At the r2SCAN+rVV10 level, CaCuZnP2 in P2/m shows a D_calc of 4.29 g/cm^3, a cohesive energy (E_coh) of 3.71 eV/atom and a DOS at the Fermi level of 0.522 per eV per atom.

According to Boltzmann equation in PET-MAD, on a structure that the potential relaxed and DFT didn't, OsSb2 in Pnnm (temperature: 300, grain: 50) has an orientationally averaged κph at T = 300 K from the BTE with MLIP force constants of 20.66 W/(m K), a MLIP-BTE lattice thermal conductivity κL in the best-conducting direction at 300 K of 23.26 W/(m K), a min. principal κL (300 K, BTE, MLIP) of 18.37 W/(m K), an anisotropy factor κ_lat(max)/κ_lat(min) at T = 300 K from the BTE with MLIP force constants of 1.27, an orientation-averaged phonon thermal conductivity at 300 K excluding phonon-isotope scattering (BTE with MLIP force constants) of 21.20 W/(m K) and an average fractional linewidth Γ/ω at T = 300 K from the phonon BTE with an ML potential of 0.3 %.